{"formula": "SiHCl2 on Si-terminated PtSi(011) (cell axes b < a < c) pre-covered with 17.7 Pt/nm²", "case": "A = 1.58 nm²", "xc": "rev-vdW-DF2", "remark": "an adsorbed state may be short-lived", "nearest-neighbour Cl_ads–Pt_surf distance [Å]": 2.62, "nearest-neighbour Si_ads–Pt_surf distance [Å]": 2.30, "longest Cl–Si bond in the adsorbed species [Å]": 2.18, "d_Si–H of the adsorbed species [Å]": 1.49}